Crystal & Space group & Case & Functional & Remark & Result \\
\hline
Zr3Au2Al & Fd-3m & Ti substituting for Zr, 1 in 12 & DFT (LDA) & - & calculated energy gap between occupied and unoccupied states 0.000 eV \\
Bi$_{3}$Te$_{2}$S & P$\bar{3}$m1 & W dopant on a Bi site (next to 3 S), doped with 16.7% tungsten & r2SCAN+rVV10 & - & calculated energy gap between occupied and unoccupied states 0.053 eV \\
La2Zr2O7 & Fd-3m & Ti substituting for La, 1 in 8 & r2SCAN+D3(BJ) & - & calculated energy gap between occupied and unoccupied states 0.809 eV \\
Sn$_{2}$TiO$_{4}$ & P4$_{2}$/mbc & W dopant on a Ti site, substituted fraction x = 1/4 & hybrid DFT (HSE06) & - & calculated energy gap between occupied and unoccupied states 0.000 eV; maximum local spin moment 0.391 μB \\
MgZr$_{3}$O & Pm$\bar{3}$m & B dopant on an O site, substituted fraction x = 1/8 & hybrid DFT (HSE06) & - & calculated energy gap between occupied and unoccupied states 0.000 eV \\
Al4P3As & Pmm2 & neutral Al vacancy (next to 4 P), 32-atom cell & DD-r2SCANH & - & calculated energy gap between occupied and unoccupied states 0.945 eV; total spin moment per cell 3 μB; maximum local spin moment 0.413 μB \\
NiSe2 & - & sheet & DFT (LDA) & - & calculated energy gap between occupied and unoccupied states 0.097 eV \\
indium orthovanadate-V & - & Hf dopant on an In site, substituted fraction x = 1/4 & HSEsol & - & calculated energy gap between occupied and unoccupied states 1.530 eV; total spin moment per cell 1 μB; maximum local spin moment 0.822 μB \\
RbBiF$_{6}$ (rubidium hexafluorobismuthate) & R$\bar{3}$ & - & AM05 & - & calculated energy gap between occupied and unoccupied states 3.422 eV \\
TlSbSe2 & P1 & neutral Sb-on-Tl antisite (site 1 of 2), 32-atom cell & rev-vdW-DF2 & - & calculated energy gap between occupied and unoccupied states 0.000 eV \\
CdAlBiTe & R3m & - & DFT-PBEsol & - & calculated energy gap between occupied and unoccupied states 0.000 eV \\
Hg$_{2}$Zn$_{2}$Se$_{3}$Te & P$\bar{4}$m2 & - & hybrid DFT (HSE06) & - & calculated energy gap between occupied and unoccupied states 0.564 eV \\
Ga$_{2}$B$_{4}$As$_{3}$Sb$_{3}$ & P3m1 & neutral Sb vacancy (site 3 of 3), 36 atoms per supercell & M06 & - & calculated energy gap between occupied and unoccupied states 0.000 eV \\
Ba$_{3}$Fe$_{2}$O$_{5}$Br$_{2}$ & I2$_{1}$3 & F dopant on an O site (4-fold site), substituted fraction x = 1/10 & PBE0 & not the ground state & calculated energy gap between occupied and unoccupied states 2.080 eV; total spin moment per cell 19 μB; maximum local spin moment 4.093 μB \\
Hf$_{4}$SnS$_{3}$Se$_{7}$ & P3m1 & P dopant on a Se site (site 1 of 7), doped with 4.76% phosphorus & rVV10 & - & calculated energy gap between occupied and unoccupied states 0.000 eV \\
RbGeVCl6 & P312 & neutral Cl interstitial, 27-atom cell & hybrid DFT (HSE06) & - & calculated energy gap between occupied and unoccupied states 1.305 eV; total spin moment per cell 5 μB; maximum local spin moment 1.777 μB \\